Within r2SCAN+U and HSE06, SrNiPdO4 (Imma, no. 74) is found to have a strongest infrared line of 470 cm-1, a strongest infrared line's intensity of 1050 km/mol, a total infrared intensity of 3765 km/mol and a highest polar longitudinal frequency of 678 cm-1.
Within r2SCAN, CaBi2O4 (C2/m, no. 12) is found to have a strongest infrared line of 254 cm-1, a strongest infrared line's intensity of 2018 km/mol, a total infrared intensity of 5905 km/mol and a highest polar longitudinal frequency of 576 cm-1.
Within r2SCAN, B4C (Cm, no. 8) is found to have a strongest infrared line of 1620 cm-1, a strongest infrared line's intensity of 482 km/mol, a total infrared intensity of 1564 km/mol and a highest polar longitudinal frequency of 1651 cm-1.
Ge3TeSe2 (P3m1, no. 156) was studied in r2SCAN+rVV10 and r2SCAN, where its strongest infrared line equals 99 cm-1, its strongest infrared line's intensity equals 3670 km/mol, its total infrared intensity equals 4364 km/mol and its highest polar longitudinal frequency equals 204 cm-1.
Within r2SCAN and HSE06, YbO(OH) (P21/m) is found to have a strongest infrared line of 184 cm-1, a strongest infrared line's intensity of 621 km/mol, a total infrared intensity of 2273 km/mol and a highest polar longitudinal frequency of 3809 cm-1.
KTh2V3O12 (C2/c) was studied in r2SCAN, where its strongest infrared line equals 814 cm-1, its strongest infrared line's intensity equals 3938 km/mol, its total infrared intensity equals 18129 km/mol and its highest polar longitudinal frequency equals 968 cm-1.
Within r2SCAN, Zn2B2O5 (P-1, no. 2) is found to have a strongest infrared line of 1375 cm-1, a strongest infrared line's intensity of 2162 km/mol, a total infrared intensity of 7363 km/mol and a highest polar longitudinal frequency of 1538 cm-1.
Within r2SCAN+rVV10 and r2SCAN, 3R-WSe2 (R3m) is found to have a strongest infrared line of 248 cm-1, a strongest infrared line's intensity of 25.4 km/mol, a total infrared intensity of 29.5 km/mol and a highest polar longitudinal frequency of 309 cm-1.